- aluminium nitride, defect pair of a Mg dopant on an Al site and a Ca dopant on an Al site, charge +1, spin 3/2, about Cs symmetry, nucleus: Al with 4 N at 1.86 to 1.89 Å, 1.86 Å from the atom with the most spin, mean of 2 alike: DD-PBE0 on HSE06 geometries (remark: a state with opposed spins is lower; the ground state is unsure; the isotropic part lacks core polarization) isotropic ²⁷Al hyperfine coupling a -8.88 MHz, axial ²⁷Al hyperfine coupling b (A∥ = a + 2b) 0.28 MHz